Simulation summary

Measurements on unstrained AlN (P63mc) find a band gap of 6.1 eV (direct).
Task: estimate the PBEsol result for aluminum nitride (AlN) (at the lattice parameters of GaN).
Answer: theoretical direct gap Eg,dir 3.459 eV